Computed values

[hybrid DFT (HSE06)] N vacancy near the Si3N4/polar-GaN interfaces, interface 1 between GaN (Ga face, (0001)) and amorphous Si3N4, 3.4 Å into the Si3N4, 3 Si nearest neighbours (remark: one site in one model; this method missed its lab check): E_t − E_v (+1/0), GaN = 2.74 eV, conduction band minimum of GaN minus the (+1/0) charge transition level = 0.47 eV, (+1/0) charge transition level above the VBM of amorphous Si3N4 = 2.31 eV, E_c − E(+1/0), amorphous Si3N4 = 2.14 eV, E_t − E_v (0/-1), GaN = 3.13 eV, conduction band minimum of GaN minus the (0/-1) charge transition level = 0.08 eV
[TASK] H interstitial near where Al2O3 meets the (0001) face of GaN, 3.5 Å into GaN from interface 2, N face (000-1) of GaN against Al2O3, bonded to 1 N at charge +1 and to 3 Ga at charge -1 (remark: one site in one model; one charge is only metastable; the H stays a proton, with its electrons on the stack's own atoms; its depth differs with its charge; the same calculation in HSE06 missed its lab check): E_t − E_v (+1/0), GaN = 3.99 eV
[DFT (r2SCAN)] nitrogen vacancy (V_N) in the vicinity of the SiO2/GaN(1-100) interface, d = 4.4 Å from interface 2 into GaN, NN: 4 Ga (remark: one site in one model; one charge is only metastable; the same calculation in HSE06 missed its lab check): E_t − E_v (+3/+2), GaN = -0.19 eV, E_t − E_v (+3/+1), GaN = -0.18 eV, E_t − E_v (+2/+1), GaN = -0.18 eV, E_t − E_v (0/-1), GaN = 2.56 eV
[TASK] H interstitial near where pseudomorphic Al0.25Ga0.75N meets the (0001) face of GaN, 2.5 Å into the Al0.25Ga0.75N from interface 1, the Ga face, (0001), of GaN against Al0.25Ga0.75N, bonded to 1 N at charge +1, bonded to 3 Ga at charge -1 (remark: one site in one model; the same calculation in HSE06 missed its lab check): E_t − E_v (+1/-1), GaN = 2.32 eV
[HISS] H interstitial near where Al2SiO5 meets the (0001) face of GaN, 5.1 Å into the GaN from interface 2, the N face, (000-1), of GaN against Al2SiO5, bonded to 1 Ga + 1 N at charge +1, bonded to 3 Ga at charge -1 (remark: one site in one model; one charge is only metastable; the same calculation in HSE06 missed its lab check): E_t − E_v (+1/0), GaN = 4.15 eV